Formula & Symmetry & Case & Functional & Remark & Result \\
\hline
Si dangling bond (backed by three C) with P in place of the Si near the interface of nitrided SiO2 on the polar faces of 4H-SiC & - & d = 0.7 Å into 4H-SiC, interface 1, 4H-SiC (0001) (Si face)/nitrided SiO$_2$ & HISS & one site in one model; the same calculation in HSE06 missed its lab check & +2/+1 trap level above the valence band edge of 4H-SiC 0.01 eV; +1/0 trap level above the valence band edge of 4H-SiC 1.03 eV \\
β-Si$_3$N$_4$(0001) surface with 6.0 NH$_2$/nm² and 6.0 NH/nm² & - & reaction N-H* + Y(MeCp)3 → N-Y(MeCp)2* + MeCpH (first ligand exchange), simulation box cross-sectional area: 1.50 nm2 & r²SCAN+rVV10 & - & zero-point energy correction to the activation barrier from the adsorbed state -0.14 eV; zero-point energy correction to the transition-state energy relative to the separated reactants -0.12 eV; zero-point correction to the adsorption energy of the unreacted molecule 0.02 eV; reaction zero-point energy change ΔZPE (infinitely separated reactants to infinitely separated products) -0.07 eV \\
tantalum trialuminide & I4/mmm & carbon interstitial defect paired with an aluminum vacancy (C$_\text{i}$–V$_\text{Al}$), D022-type structure, Al vacancy at 4d & RPBE & not checked against measurements & defect formation energy relative to the lowest-energy C site at the Al-rich limit where a native defect becomes spontaneous 1.27 eV; defect formation energy relative to the lowest-energy C site at the Ta-rich limit where a native defect becomes spontaneous 0.60 eV; ΔE$_f$ relative to the most stable C site (midpoint chemical potentials) 0.94 eV \\
silicon & - & germanium substitutional paired with a sulfur substitutional (Ge$_\text{Si}$–S$_\text{Si}$), total magnetic moment 0 μB for q = +2 and 1 μB for q = +1 & r²SCAN + one-dimensional multiphonon theory with HSE06 coupling & other routes probably dominate; such values missed their lab check badly, and real capture can be far faster & direct non-radiative multiphonon capture cross-section for holes at 300 K, defect initially in charge state +1 9.1e-17 cm² \\